Calculations on orthorhombic BeSiN2 with r2SCAN+rVV10 yield a density of 3.25 g/cm3, an energy above the convex hull of competing phases of -150 meV/atom and an E_coh per atom of 6.03 eV atom⁻¹. Measurements on it find a density of 3.24 g/cm³ (298 K, X-ray).
Calculations on K6Ta3Ni3Zn4As10 (space group P-4m2) with r2SCAN+rVV10 yield a density of 5.63 g/cm3, an energy above the convex hull of competing phases of 47 meV/atom, an E_coh per atom of 3.70 eV atom⁻¹ and a N(EF) of 0.18 per eV per atom.
With DFT-r2SCAN, we obtain for B2S3 (space group Cc) a density of 2.75 g/cm3, an energy above the convex hull of competing phases of 80 meV/atom and an E_coh per atom of 4.67 eV atom⁻¹. Experimentally, B2S3 (amorphous) has a density of 1.55 g/cm³ (298 K). Experimentally, B2S3 (phase not stated) has a cohesive energy of 4.4 eV per atom (heats of formation).
Calculations on C4 Ta3 V1 (space group No. 221) with DFT-r2SCAN yield a density of 12.38 g/cm3, an energy above the convex hull of competing phases of 18 meV/atom, an E_coh per atom of 7.99 eV atom⁻¹ and a N(EF) of 0.32 per eV per atom.
With DFT-r2SCAN, we obtain for Al1 In1 O3 (space group No. 194) a density of 5.80 g/cm3, an energy above the convex hull of competing phases of 32 meV/atom and an E_coh per atom of 5.45 eV atom⁻¹.
Calculations on Cl2 Cs2 Pd1 Rb2 Te2 (space group No. 65) with r2SCAN+rVV10 yield a density of 4.68 g/cm3, an energy above the convex hull of competing phases of 11 meV/atom and an E_coh per atom of 3.25 eV atom⁻¹.
With DFT-r2SCAN, we obtain for Al1 B2 Ga1 O6 (space group No. 9) a density of 3.29 g/cm3, an energy above the convex hull of competing phases of 96 meV/atom and an E_coh per atom of 6.14 eV atom⁻¹.
Calculations on Li1 Na2 Sb1 (space group No. 194) with r2SCAN+rVV10 yield a density of 2.85 g/cm3, an energy above the convex hull of competing phases of 0 meV/atom and an E_coh per atom of 2.30 eV atom⁻¹.
Calculations on Ba7 Cr1 Nb16 O48 (space group No. 6) with r2SCANh yield a density of 5.45 g/cm3 and an energy above the convex hull of competing phases of 26 meV/atom.
With r2SCANh, we obtain for CuMg23Cd7GaO32 (space group P1) a density of 4.08 g/cm3.
Calculations on Cr2 Hf2 O16 Re1 V1 (space group No. 2) with r2SCAN+rVV10 yield a density of 4.56 g/cm3, an energy above the convex hull of competing phases of 19 meV/atom and an E_coh per atom of 6.01 eV atom⁻¹.
Calculations on S6 Sb1 Sc1 Si2 (space group No. 146) with r2SCAN+rVV10 yield a density of 3.10 g/cm3, an energy above the convex hull of competing phases of 108 meV/atom and an E_coh per atom of 4.42 eV atom⁻¹.
With DFT-r2SCAN, we obtain for Pd1 Zn2 (space group No. 70) a density of 9.39 g/cm3, an E_coh per atom of 2.79 eV atom⁻¹ and a N(EF) of 0.23 per eV per atom.
With DFT-r2SCAN, we obtain for Ca1 Ga1 (space group No. 141) a density of 3.49 g/cm3, an energy above the convex hull of competing phases of 8 meV/atom, an E_coh per atom of 3.00 eV atom⁻¹ and a N(EF) of 0.76 per eV per atom.
With r2SCAN+rVV10, we obtain for As2 Pd1 (space group No. 58) a density of 7.62 g/cm3, an energy above the convex hull of competing phases of 29 meV/atom, an E_coh per atom of 3.85 eV atom⁻¹ and a N(EF) of 0.25 per eV per atom. Measurements on As2 Pd1 (pyrite, Pa-3) find a density of 7.935 g/cm³ (298 K).
With DFT-r2SCAN, we obtain for H7 Pd8 (space group No. 225) a density of 10.50 g/cm3, an E_coh per atom of 3.34 eV atom⁻¹ and a N(EF) of 0.228 per eV per atom.
Calculations on N18 Ta3 W8 (space group No. 38) with DFT-PBEsol yield a density of 12.19 g/cm3, an energy above the convex hull of competing phases of 21 meV/atom and a N(EF) of 0.23 per eV per atom.
With r2SCAN+D4, we obtain for Bi1 Cd1 I1 O2 (space group No. 99) a density of 6.97 g/cm3 and an energy above the convex hull of competing phases of 35 meV/atom.
With r2SCAN+rVV10, we obtain for PtZn2 (space group Cmmm) a density of 12.94 g/cm3, an energy above the convex hull of competing phases of 44 meV/atom, an E_coh per atom of 3.63 eV atom⁻¹ and a N(EF) of 0.29 per eV per atom.
Calculations on Y5Sn4 (space group Pnma) with DFT-r2SCAN yield a density of 5.97 g/cm3, an energy above the convex hull of competing phases of -11 meV/atom, an E_coh per atom of 4.63 eV atom⁻¹ and a N(EF) of 0.47 per eV per atom.
With DFT-PBEsol, we obtain for Au1 Pt7 Zr2 (space group No. 38) a density of 18.14 g/cm3 and a N(EF) of 0.27 per eV per atom.
With r2SCAN+rVV10, we obtain for Br3 Sb1 Sr3 (space group No. 214) a density of 3.95 g/cm3, an energy above the convex hull of competing phases of 30 meV/atom and an E_coh per atom of 3.87 eV atom⁻¹.
Calculations on Cu2Bi4Te (space group R-3m) with r2SCAN+rVV10 yield a density of 8.69 g/cm3, an energy above the convex hull of competing phases of 142 meV/atom, an E_coh per atom of 2.92 eV atom⁻¹ and a N(EF) of 0.10 per eV per atom.
Calculations on Be1 Cu1 Li1 S4 Sn1 (space group No. 82) with DFT-r2SCAN yield a density of 3.58 g/cm3, an energy above the convex hull of competing phases of 9 meV/atom and an E_coh per atom of 3.89 eV atom⁻¹.
With DFT-r2SCAN, we obtain for Ge2 Hf1 (space group No. 115) a density of 9.92 g/cm3, an E_coh per atom of 5.10 eV atom⁻¹ and a N(EF) of 0.372 per eV per atom.
With DFT-r2SCAN, we obtain for Cu3Nb7O19 (space group P63/m) a density of 5.59 g/cm3, an energy above the convex hull of competing phases of 34 meV/atom and an E_coh per atom of 6.30 eV atom⁻¹.
With DFT-r2SCAN, we obtain for Cs1 O3 Ta1 (space group No. 57) a density of 5.75 g/cm3, an energy above the convex hull of competing phases of 165 meV/atom and an E_coh per atom of 6.12 eV atom⁻¹.
With r2SCAN+rVV10, we obtain for Ba1 Cd2 Cl3 F6 Tl3 (space group No. 63) a density of 6.60 g/cm3, an energy above the convex hull of competing phases of 50 meV/atom and an E_coh per atom of 3.68 eV atom⁻¹.
With DFT-r2SCAN, we obtain for S1 Sc3 Si2 (space group No. 59) a density of 3.44 g/cm3, an E_coh per atom of 5.35 eV atom⁻¹ and a N(EF) of 0.543 per eV per atom.
With DFT-r2SCAN, we obtain for Au2 Ca2 O7 (space group No. 74) a density of 7.13 g/cm3, an energy above the convex hull of competing phases of 147 meV/atom and an E_coh per atom of 4.04 eV atom⁻¹.
With r2SCAN+U, we obtain for BiFe2O5 (space group Pbam) a density of 6.91 g/cm3.
With DFT-r2SCAN, we obtain for Be1 Fe14 Zn1 (space group No. 123) a density of 7.66 g/cm3, an energy above the convex hull of competing phases of 28 meV/atom, an E_coh per atom of 4.41 eV atom⁻¹ and a N(EF) of 0.62 per eV per atom.